1. Na2LaScTe4 (P2/m): r2SCAN+rVV10 CBM effective mass 0.69 m_e
2. Rb$_4$CaPu$_3$O$_{12}$ (Im$\bar{3}$m, #229): r2SCAN CBM effective mass 3.30 m_e
3. Mg3Fe2O5 (P-1): r2SCAN+U CBM effective mass 0.41 m_e
4. (H$_3$O)ReO$_4$ (P$\bar{1}$, #2): r2SCAN+rVV10 CBM effective mass 4.50 m_e
5. AgIBr$_4$ (C2/c, #15): r2SCAN+rVV10 CBM effective mass 1.20 m_e
6. BaSr2Ge3S9 (P-1): r2SCAN+rVV10 CBM effective mass 1.60 m_e
7. RbTlNpBr$_6$ (P$\bar{3}$1c, #163): r2SCAN+rVV10 CBM effective mass 14.00 m_e
8. LaAs$_3$O$_9$ (C222$_1$, #20): r2SCAN CBM effective mass 0.68 m_e
9. As2Li3Sm (P-3m1): r2SCAN CBM effective mass 0.32 m_e
10. RbTl2CaCl5 (Immm): r2SCAN+rVV10 CBM effective mass 1.50 m_e
11. Cs4BeBi2 (R-3m): r2SCAN+rVV10 CBM effective mass 0.29 m_e
12. La$_2$CrO$_6$ (C2/c, #15): r2SCAN CBM effective mass 11.00 m_e